First-principles data

crystal	symmetry	system	method	remark	E_surf [J/m2]
Au-Zn-Al compound Au5Zn2Al2	C2/m	(010)-oriented surface, 8.7 Å slab	GAM	doubtful: it includes the strain energy of another functional's geometry	0.76
Ta-W compound TaW5	C2/m	(110)-oriented surface, 6.0 Å slab	DFT (PBEsol)	-	4.08